Relaxed structures from a DFT study of interstitial O near the interface of amorphous HfO2 on amorphous Al2O3

They can include metastable forms and reference structures, such as a clean host or a free molecule. Learned potentials proposed many of the starting structures, and made any amorphous part.

A periodic cell (Al52Hf40O159, charge -2), relaxed in r2SCAN:
251
Lattice="11 0 0 0 11 0 0 0 23.3476" pbc="T T T"
Al 3.296 7.182 0.011
O 0.756 4.542 0.143
Hf 0.037 6.58 0.255
Hf 1.205 9.52 0.318
Hf 4.708 2.336 0.442
O 2.437 0.19 0.521
O 9.68 3.103 0.503
O 3.749 5.478 0.523
O 7.07 7.3 0.648
Hf 8.188 1.847 0.799
Hf 4.502 10.008 0.959
Hf 8.039 8.988 1.102
O 1.738 7.628 1.167
O 9.991 8.214 1.17
O 4.41 7.85 1.318
O 8.584 10.993 1.486
O 7.481 5.02 1.555
O 0.996 1.953 1.67
Hf 5.361 5.864 1.833
O 6.279 9.858 1.848
O 5.074 3.794 1.946
O 4.394 1.185 2.009
O 10.186 5.64 2.006
Hf 0.072 3.784 2.135
O 0.844 9.892 2.324
O 7.039 1.78 2.585
O 3.409 9.944 2.638
Hf 2.341 0.741 2.751
O 1.641 4.448 3.021
Hf 2.863 8.009 3.079
Hf 10.62 8.412 3.153
O 8.399 9.063 3.189
Hf 8.426 5.27 3.289
O 3.879 6.295 3.31
Hf 7.327 10.924 3.418
O 9.531 3.473 3.488
O 6.584 6.47 3.49
Hf 5.274 2.635 3.64
O 1.119 7.241 3.692
O 3.453 1.852 4.117
O 9.371 6.968 4.154
O 7.082 3.989 4.314
O 1.242 0.843 4.436
O 8.952 0.586 4.453
O 4.497 4.229 4.602
Hf 2.6 5.139 4.607
Hf 7.427 7.935 4.742
O 6.407 9.769 4.854
Hf 8.368 2.53 5.023
O 3.162 8.53 4.969
O 10.703 9.198 4.981
O 6.439 1.542 5.073
Hf 10.722 0.146 5.487
O 1.888 3.474 5.514
Hf 5.673 5.546 5.657
O 7.689 6.068 5.803
O 5.708 7.584 5.849
O 4.185 0.218 5.946
O 9.98 5.039 6.044
O 1.255 6.019 6.014
Hf 10.449 7.132 6.048
Hf 2.626 1.586 6.093
Hf 4.554 9.234 6.123
O 10.239 2.111 6.183
O 8.573 8.527 6.254
O 3.765 5.897 6.41
O 1.361 10.993 6.815
O 8.035 3.172 6.87
Hf 0.579 4.059 6.934
O 4.293 2.795 6.962
Hf 5.569 1.184 7.187
O 0.836 8.181 7.287
O 7.635 0.811 7.449
O 9.817 10.621 7.39
O 6.194 4.939 7.522
Hf 8.366 5.083 7.467
Hf 7.845 9.819 7.529
Hf 2.454 6.91 7.633
O 5.802 10.088 7.739
O 1.573 2.392 7.769
O 9.632 6.823 7.855
O 3.634 8.639 7.914
Hf 9.293 1.825 8.119
O 1.676 5.098 8.278
Hf 0.555 9.9 8.306
O 3.712 0.64 8.393
O 10.062 3.83 8.38
Hf 4.811 3.949 8.641
O 5.767 2.233 8.972
O 10.911 0.837 9.35
O 4.104 5.869 9.33
O 8.252 9.153 9.294
Hf 2.175 1.516 9.493
O 8.233 5.526 9.498
Hf 4.258 9.985 9.543
O 8.401 2.494 9.718
O 1.84 7.12 9.732
O 1.999 10.256 9.715
O 3.152 3.357 9.793
Hf 9.298 7.319 9.835
O 10.787 8.868 9.988
O 5.772 8.469 10.113
Hf 2.149 5.124 10.251
Hf 9.452 4.049 10.44
O 5.956 10.966 10.444
O 0.632 3.907 10.637
O 5.617 3.965 10.82
O 3.687 0.955 10.926
Hf 4.671 7.011 10.894
Hf 5.533 1.877 11.04
O 10.379 6.127 11
O 3.504 8.707 11.075
Hf 7.301 9.634 11.121
Hf 1.48 8.529 11.213
Hf 10.617 0.343 11.356
O 1.353 1.518 11.488
O 8.305 7.859 11.499
O 8.629 0.1 11.633
O 9.964 2.442 11.736
O 3.187 5.879 11.917
O 8.291 4.47 12.087
Al 6.548 4.649 12.114
O 6.181 6.398 12.112
Al 0.619 3.095 12.228
O 0.422 9.861 12.379
O 6.974 2.023 12.483
Al 2.901 1.39 12.598
Al 8.694 1.673 12.833
Al 10.629 6.201 12.76
O 1.122 7.203 12.761
O 4.568 1.967 12.979
Al 7.479 7.338 13.032
O 6.841 9.104 13.059
O 0.226 4.608 13.197
O 2.559 10.856 13.342
O 1.998 2.906 13.371
O 10.3 0.883 13.493
O 9.005 6.376 13.589
Al 2.761 6.497 13.584
O 3.627 8.039 13.823
O 6.592 4.303 13.904
Al 8.434 4.55 14.022
Al 5.963 1.913 14.06
O 8.895 2.84 14.193
Al 0.59 10.544 14.186
O 4.391 5.727 14.435
Al 3.233 9.74 14.539
O 6.811 0.523 14.631
Al 1.465 4.053 14.722
O 6.751 7.147 14.748
Al 6.681 9.816 14.705
Al 10.356 2.049 15.027
O 1.94 5.791 15.034
Al 4.91 7.425 14.956
O 1.605 9.283 15.11
O 10.25 9.721 15.066
Al 5.391 4.539 15.211
O 0.901 1.069 15.278
O 5.053 9.342 15.314
O 5.325 2.759 15.552
O 10.909 3.719 15.564
O 3.558 0.184 15.699
O 8.488 5.148 15.812
O 7.92 9.175 15.809
Al 8.241 7.359 15.893
O 2.522 3.262 15.984
Al 2.39 1.434 16.062
O 10.053 7.137 16.126
O 9.466 1.192 16.248
Al 0.26 8.627 16.186
Al 9.199 10.366 16.375
Al 10.3 5.238 16.458
O 4.276 7.199 16.626
Al 2.344 6.274 16.808
O 5.881 4.944 16.921
Al 4.445 10.357 17.012
O 1.61 7.845 17.231
Al 5.599 2.326 17.279
Al 7.66 4.785 17.389
O 0.808 5.461 17.358
O 7.302 2.91 17.49
O 7.399 7.057 17.488
O 10.483 9.767 17.521
Al 8.544 1.67 17.613
O 5.493 0.646 17.705
Al 5.616 7.55 17.736
O 2.624 1.619 17.782
Al 2.568 3.446 17.786
O 8.093 10.986 17.783
O 9.621 4.521 18.017
O 3.226 5.182 17.974
O 5.511 9.255 17.965
O 2.963 10.105 18.106
O 4.481 3.17 18.467
Al 4.945 4.975 18.494
Al 2.112 8.688 18.65
Al 6.736 10.352 18.668
O 1.203 3.535 18.976
Al 0.209 5.033 19.024
Al 2.722 0.524 19.223
O 9.222 2.1 19.166
O 7.618 5.166 19.166
O 5.354 6.603 19.181
Al 10.712 10.393 19.151
Al 7.963 7.041 19.32
O 0.888 0.651 19.501
O 7.505 8.898 19.504
Al 8.836 3.885 19.615
O 9.654 7.068 19.615
O 0.719 9.053 19.698
O 3.063 7.945 19.925
O 1.077 6.29 19.977
O 6.733 0.432 20.191
Al 1.02 2.286 20.202
O 2.769 1.976 20.339
O 5.35 4.468 20.313
Al 3.977 3.224 20.398
O 9.496 10.778 20.375
Al 8.312 1.284 20.53
Al 0.009 7.639 20.467
O 3.828 10.644 20.493
O 10.283 4.281 20.572
Al 2.671 6.337 20.754
O 7.85 3.049 20.867
Al 5.723 6.127 20.997
O 2.968 4.556 21.113
O 7.247 7.039 21.089
Al 3.985 8.899 21.131
Al 7.22 8.79 21.224
Al 5.29 0.341 21.285
O 5.072 2.277 21.445
Al 6.399 3.517 21.645
O 5.635 9.402 21.648
O 4.311 6.993 21.713
O 0.492 2.434 21.908
Al 9.58 10.625 22.115
O 0.094 8.167 22.203
O 8.543 1.032 22.311
Al 10.387 3.899 22.348
O 6.378 5.122 22.431
O 1.931 6.381 22.416
O 8.384 9.348 22.451
O 9.438 5.593 22.729
O 3.104 8.992 22.765
Al 2.505 4.597 22.887
O 0.099 10.991 22.892
O 5.175 0.439 23.06
O 2.834 2.837 23.239
Al 1.362 1.575 23.275
O 6.647 2.745 23.298
Al 7.762 5.809 23.297

A periodic cell (Al52Hf40O159, charge -2), relaxed in r2SCAN:
251
Lattice="11 0 0 0 11 0 0 0 23.3476" pbc="T T T"
O 0.77 4.514 0.15
Hf 0.058 6.544 0.244
Hf 1.187 9.493 0.33
Hf 4.717 2.313 0.437
O 2.425 0.168 0.521
O 9.688 3.072 0.516
O 3.757 5.457 0.511
O 7.133 7.255 0.613
Hf 8.184 1.838 0.805
Hf 4.524 9.986 0.942
Hf 8.079 8.939 1.09
O 1.753 7.584 1.155
O 10.06 8.222 1.16
O 4.429 7.829 1.297
O 8.606 10.976 1.47
O 7.499 4.975 1.595
O 1.014 1.945 1.682
Hf 5.364 5.828 1.84
O 6.321 9.821 1.785
O 4.408 1.173 2.004
O 5.078 3.772 1.952
O 10.212 5.653 2.023
Hf 0.087 3.776 2.159
O 0.91 9.825 2.354
O 7.061 1.757 2.605
O 3.461 9.942 2.625
Hf 2.367 0.726 2.757
O 1.654 4.41 3.057
Hf 2.91 8.007 3.051
Hf 10.681 8.296 3.155
O 8.447 9.026 3.168
O 3.913 6.287 3.301
Hf 8.434 5.263 3.352
Hf 7.388 10.888 3.369
O 9.553 3.482 3.536
O 6.605 6.472 3.477
Hf 5.294 2.637 3.666
O 1.215 7.157 3.71
O 3.488 1.829 4.141
O 9.433 6.955 4.192
O 7.092 3.962 4.334
O 1.258 0.861 4.423
O 8.965 0.543 4.48
O 4.51 4.238 4.6
Hf 2.603 5.187 4.618
Hf 7.466 7.931 4.743
O 6.35 9.747 4.709
O 3.24 8.56 4.922
O 10.791 9.143 4.97
O 6.45 1.559 5.147
Hf 8.394 2.496 5.058
Hf 10.781 0.1 5.484
O 1.904 3.536 5.574
Hf 5.719 5.547 5.653
O 7.753 6.039 5.736
O 5.765 7.587 5.874
Hf 4.645 9.295 6.032
O 4.173 0.274 6.099
Hf 2.634 1.648 6.115
O 10.072 5.112 6.149
O 1.342 6.066 6.083
Hf 10.544 7.201 6.124
O 10.28 2.068 6.159
O 8.583 8.622 6.218
O 3.815 5.877 6.442
O 1.426 0.027 6.81
O 8.111 3.184 6.896
O 4.318 2.831 6.997
Hf 0.66 4.16 7.046
Hf 5.646 1.267 7.218
O 0.934 8.211 7.344
O 9.922 10.627 7.403
O 7.741 0.838 7.511
O 6.278 4.999 7.512
Hf 8.424 5.112 7.5
Hf 7.94 9.847 7.598
Hf 2.594 6.942 7.714
O 5.895 10.136 7.678
O 1.592 2.433 7.831
O 3.701 8.726 7.837
O 9.577 6.949 7.868
Hf 9.453 1.79 8.084
O 10.07 3.807 8.4
O 1.551 5.315 8.445
Hf 0.683 9.959 8.387
Hf 4.815 4.085 8.648
O 3.901 0.844 8.7
O 6.007 2.414 8.908
O 4.182 6.021 9.174
O 0.001 0.815 9.373
O 8.427 9.274 9.375
Hf 4.292 9.961 9.429
O 8.386 5.477 9.546
Hf 2.189 1.776 9.672
O 3.158 3.603 9.732
O 2.154 10.368 9.746
O 2.216 7.34 9.923
Hf 9.515 7.291 9.893
O 0.012 8.711 9.919
O 8.889 2.17 9.984
O 5.821 8.48 9.996
O 5.873 10.968 10.425
O 0.807 3.585 10.501
Hf 9.614 4.045 10.52
Hf 1.884 5.364 10.457
O 10.77 5.929 10.711
Hf 5.566 1.917 10.84
O 5.597 4.027 10.759
Hf 4.569 7.113 10.807
Hf 7.266 9.591 11.056
O 3.67 8.944 11.211
Hf 10.185 0.831 11.304
O 3.698 1.506 11.269
Hf 1.547 8.907 11.37
O 8.429 7.872 11.478
O 1.272 1.379 11.628
O 8.242 0.274 11.758
O 8.243 4.351 11.982
Al 6.537 4.758 12.014
O 3.29 5.905 11.954
O 6.189 6.505 11.985
O 10.171 2.69 12.142
O 10.962 10.085 12.107
Al 0.88 3.126 12.236
Al 2.731 1.151 12.745
O 6.437 2.067 12.658
O 1.227 7.414 12.727
O 0.763 4.797 12.975
Al 7.535 7.308 12.974
O 6.875 9.079 12.999
O 2.125 10.39 13.208
Al 8.107 1.324 13.312
O 2.252 2.844 13.365
O 9.029 6.251 13.427
Al 10.89 6.351 13.351
Al 2.918 6.521 13.605
O 4.236 0.595 13.659
O 9.811 0.714 13.662
O 6.617 4.565 13.802
Al 8.396 4.523 13.932
Al 0.301 10.616 13.869
O 3.578 8.168 13.994
Al 5.604 1.537 14.158
O 8.612 2.785 14.283
Al 3.572 9.97 14.271
O 4.552 5.916 14.399
O 6.995 0.475 14.496
Al 1.59 4.004 14.673
Al 6.835 9.717 14.661
O 6.793 7.331 14.772
O 0.856 1.117 14.881
Al 10.22 2.106 14.884
O 2.263 5.627 15.035
Al 4.946 7.554 15.036
Al 5.458 4.612 15.097
O 10.997 6.685 15.057
O 10.866 3.788 15.233
O 10.75 9.541 15.157
O 5.234 2.805 15.35
O 5.188 9.475 15.321
O 8.467 5.2 15.745
O 8.19 9.23 15.67
O 3.046 10.745 15.786
O 2.405 3.073 15.986
Al 2.148 1.257 16.07
Al 8.073 7.434 16.084
Al 0.014 8.121 16.237
O 9.657 1.192 16.294
Al 10.297 5.401 16.285
Al 9.418 10.368 16.372
O 4.234 7.311 16.668
O 5.9 4.843 16.85
Al 2.356 6.227 16.751
O 9.618 7.203 16.893
Al 4.3 10.315 17.034
Al 5.546 2.387 17.113
O 1.61 7.867 17.086
O 5.317 0.712 17.276
O 7.289 2.815 17.312
Al 7.734 4.607 17.275
O 0.785 5.47 17.28
Al 8.547 1.622 17.549
O 7.118 7.232 17.562
O 10.492 9.781 17.609
O 8.04 10.96 17.637
O 2.501 1.495 17.771
Al 2.57 3.336 17.754
O 3.235 5.097 17.846
O 9.641 4.397 17.91
Al 5.428 7.641 17.902
O 5.437 9.361 18.116
O 2.908 10.054 18.222
O 4.459 3.113 18.409
Al 4.948 4.926 18.418
Al 2.007 8.64 18.621
Al 6.857 10.263 18.69
O 1.206 3.512 18.919
Al 0.196 4.999 18.923
O 7.625 5.131 19
O 9.136 2.07 19.121
O 5.166 6.527 19.205
Al 7.992 7.005 19.229
Al 10.694 10.38 19.222
Al 2.661 0.488 19.285
O 7.652 8.903 19.517
O 0.853 0.637 19.616
Al 8.855 3.871 19.562
O 9.638 6.878 19.72
O 0.648 8.98 19.715
O 1.102 6.245 19.902
O 3.017 7.945 19.907
O 6.699 0.457 20.089
Al 1 2.324 20.21
O 2.76 1.999 20.303
O 5.407 4.401 20.269
Al 4.005 3.2 20.372
O 9.452 10.807 20.393
Al 8.278 1.296 20.517
O 10.326 4.179 20.531
Al 10.997 7.543 20.483
O 3.783 10.66 20.549
Al 2.681 6.318 20.72
O 7.881 3.077 20.87
O 7.182 6.99 20.949
Al 5.678 6.078 20.977
O 3.016 4.545 21.092
Al 3.957 8.899 21.112
Al 7.235 8.717 21.208
Al 5.294 0.318 21.259
O 5.085 2.248 21.434
Al 6.409 3.501 21.637
O 5.648 9.385 21.553
O 4.297 6.987 21.702
O 0.504 2.412 21.934
Al 9.536 10.632 22.13
O 0.095 8.097 22.2
O 8.466 1.018 22.308
Al 10.389 3.864 22.345
O 6.378 5.111 22.426
O 1.932 6.341 22.386
O 8.385 9.305 22.434
O 9.447 5.527 22.722
O 3.102 8.973 22.763
Al 2.518 4.574 22.869
O 0.061 10.95 22.911
O 5.197 0.414 23.042
O 2.849 2.817 23.226
Al 1.375 1.564 23.291
O 6.648 2.748 23.301
Al 7.781 5.72 23.335
Al 3.3 7.159 23.34

A periodic cell (Al52Hf40O159, charge -1, net moment 1 μB), relaxed in r2SCAN:
251
Lattice="11 0 0 0 11 0 0 0 23.3476" pbc="T T T"
Al 3.305 7.168 0.009
O 0.754 4.527 0.15
Hf 0.046 6.566 0.245
Hf 1.195 9.512 0.33
Hf 4.696 2.32 0.445
O 2.42 0.182 0.523
O 9.671 3.09 0.51
O 3.755 5.46 0.521
O 7.108 7.264 0.643
Hf 8.176 1.842 0.791
Hf 4.517 9.998 0.957
O 10.043 8.234 1.147
Hf 8.062 8.956 1.076
O 1.744 7.616 1.161
O 4.423 7.834 1.315
O 8.601 10.987 1.471
O 7.483 4.979 1.589
O 0.991 1.948 1.677
Hf 5.363 5.837 1.842
O 6.314 9.839 1.789
O 4.399 1.167 2.008
O 5.07 3.773 1.957
O 10.19 5.648 2.015
Hf 0.074 3.781 2.153
O 0.872 9.876 2.339
O 7.054 1.766 2.594
O 3.431 9.941 2.634
Hf 2.351 0.734 2.751
O 1.645 4.42 3.047
Hf 2.89 8.001 3.057
Hf 10.654 8.357 3.142
O 8.439 9.039 3.159
Hf 8.432 5.263 3.336
O 3.9 6.285 3.307
Hf 7.388 10.905 3.368
O 9.549 3.483 3.535
O 6.591 6.46 3.489
Hf 5.295 2.635 3.658
O 1.168 7.201 3.688
O 3.482 1.837 4.134
O 9.417 6.967 4.174
O 7.09 3.96 4.338
O 1.264 0.859 4.44
O 8.973 0.561 4.478
O 4.511 4.231 4.605
Hf 2.611 5.162 4.608
Hf 7.458 7.934 4.725
O 6.345 9.744 4.697
O 3.208 8.535 4.939
O 10.761 9.165 4.973
O 6.463 1.542 5.129
Hf 8.396 2.508 5.061
Hf 10.773 0.111 5.491
O 1.912 3.514 5.566
Hf 5.712 5.553 5.639
O 7.747 6.045 5.739
O 5.759 7.584 5.858
O 1.316 6.058 6.026
Hf 4.639 9.28 6.003
O 4.186 0.26 6.054
Hf 2.638 1.626 6.099
O 10.05 5.08 6.116
Hf 10.525 7.182 6.074
O 10.284 2.084 6.183
O 8.568 8.61 6.215
O 3.805 5.885 6.438
O 1.422 0.017 6.825
O 8.093 3.173 6.911
O 4.359 2.811 6.991
Hf 0.633 4.125 7.005
Hf 5.656 1.229 7.179
O 0.911 8.216 7.301
O 9.908 10.615 7.406
O 7.738 0.813 7.487
O 6.273 5.009 7.511
Hf 8.421 5.109 7.479
Hf 2.542 6.968 7.644
Hf 7.931 9.827 7.592
O 5.891 10.105 7.665
O 1.598 2.423 7.819
O 9.595 6.928 7.846
O 3.708 8.694 7.816
Hf 9.431 1.785 8.102
O 10.071 3.799 8.412
O 1.507 5.33 8.374
Hf 0.649 9.94 8.377
O 3.877 0.768 8.622
Hf 4.903 4.017 8.639
O 6.018 2.333 8.921
O 4.159 5.891 9.293
O 10.988 0.806 9.371
O 8.412 9.245 9.381
Hf 4.301 9.911 9.4
O 8.368 5.486 9.521
Hf 2.236 1.659 9.589
O 3.185 3.523 9.64
O 2.144 10.345 9.733
O 2.241 7.308 9.873
Hf 9.442 7.327 9.86
O 0.006 8.681 9.921
O 8.83 2.18 9.984
O 5.829 8.433 9.996
Hf 2.204 5.246 10.268
O 5.873 10.92 10.402
O 0.804 3.817 10.539
Hf 9.582 4.048 10.511
O 5.631 3.965 10.784
Hf 5.673 1.869 10.881
Hf 4.574 7.119 10.86
O 10.517 6.033 10.994
Hf 7.266 9.585 11.08
O 3.768 1.537 11.194
O 3.671 8.935 11.19
Hf 10.221 0.827 11.343
Hf 1.553 8.909 11.362
O 1.322 1.469 11.533
O 8.386 7.847 11.491
O 8.252 0.259 11.765
O 8.242 4.419 12.038
O 3.235 5.929 11.982
O 6.159 6.474 12.033
O 10.186 2.73 12.06
Al 6.513 4.726 12.069
O 0.01 10.086 12.126
Al 0.896 3.177 12.201
Al 2.795 1.2 12.671
O 6.514 2.075 12.71
Al 10.76 6.252 12.749
O 1.146 7.404 12.746
Al 7.513 7.298 12.984
O 6.883 9.072 13.026
O 0.671 4.764 13.093
O 2.22 10.49 13.068
Al 8.155 1.319 13.333
O 2.228 2.86 13.376
O 9.089 6.296 13.543
O 4.322 0.621 13.568
O 9.907 0.81 13.578
Al 2.736 6.597 13.6
O 6.576 4.545 13.864
O 3.591 8.165 13.918
Al 8.373 4.522 13.979
Al 0.365 10.533 13.958
Al 5.657 1.522 14.192
Al 3.556 10.011 14.233
O 8.643 2.797 14.292
O 7.054 0.446 14.539
O 4.37 5.811 14.467
Al 1.519 4.09 14.672
O 6.764 7.248 14.732
Al 6.796 9.687 14.692
Al 10.238 2.083 14.911
O 0.842 1.101 14.976
Al 4.895 7.486 14.988
O 1.166 9.228 15.035
O 10.137 9.659 15.024
Al 5.381 4.566 15.144
O 1.948 5.841 15.061
O 10.834 3.791 15.336
O 5.141 9.471 15.288
O 5.25 2.735 15.442
O 3.221 10.953 15.74
O 8.421 5.185 15.802
Al 8.195 7.305 15.929
O 7.973 9.154 15.88
Al 2.202 1.358 16.041
O 2.404 3.204 15.984
O 9.989 7.1 16.173
O 9.573 1.22 16.3
Al 0.14 8.518 16.301
Al 10.241 5.197 16.418
Al 9.19 10.407 16.424
O 4.295 7.29 16.651
Al 2.271 6.254 16.812
O 5.83 4.875 16.89
Al 4.345 10.305 16.996
Al 5.538 2.358 17.222
O 1.581 7.841 17.236
O 0.736 5.437 17.33
O 7.255 2.88 17.433
Al 7.619 4.729 17.366
O 5.4 0.661 17.504
O 7.335 7.058 17.504
O 10.444 9.754 17.529
Al 8.551 1.711 17.599
O 8.045 0.037 17.733
O 2.514 1.564 17.752
Al 2.523 3.399 17.777
Al 5.589 7.585 17.793
O 3.182 5.161 17.919
O 9.575 4.43 17.961
O 5.472 9.291 18.005
O 2.928 10.076 18.163
O 4.414 3.149 18.435
Al 4.89 4.965 18.464
Al 2.084 8.66 18.677
Al 6.742 10.341 18.651
O 1.161 3.526 18.96
Al 0.164 5.029 19.013
O 7.599 5.14 19.132
Al 2.678 0.507 19.237
O 9.19 2.09 19.169
O 5.291 6.576 19.178
Al 10.686 10.38 19.174
Al 7.968 7.007 19.294
O 0.85 0.636 19.533
O 9.673 6.967 19.547
O 7.545 8.901 19.467
Al 8.812 3.869 19.613
O 0.666 9.017 19.687
O 3.037 7.937 19.948
O 1.085 6.264 19.956
O 6.688 0.448 20.131
Al 0.987 2.289 20.202
O 2.74 1.981 20.307
O 5.336 4.444 20.288
Al 3.957 3.213 20.395
O 9.451 10.771 20.364
Al 8.273 1.279 20.521
Al 10.989 7.586 20.455
O 3.788 10.649 20.515
O 10.263 4.266 20.56
Al 2.666 6.323 20.763
O 7.825 3.041 20.863
Al 5.714 6.108 20.984
O 7.232 7.032 21.02
O 2.96 4.543 21.113
Al 3.971 8.899 21.137
Al 7.221 8.778 21.187
Al 5.268 0.335 21.271
O 5.051 2.264 21.437
Al 6.377 3.507 21.641
O 5.638 9.401 21.594
O 4.313 6.981 21.715
O 0.475 2.427 21.912
Al 9.558 10.623 22.108
O 0.074 8.114 22.176
O 8.504 1.018 22.299
Al 10.378 3.889 22.353
O 6.395 5.117 22.413
O 1.932 6.364 22.419
O 8.38 9.325 22.424
O 9.438 5.562 22.729
O 3.108 8.983 22.774
Al 2.502 4.582 22.892
O 0.082 10.968 22.879
O 5.168 0.428 23.046
O 2.825 2.822 23.234
Al 1.351 1.57 23.282
O 6.629 2.741 23.296
Al 7.774 5.747 23.336
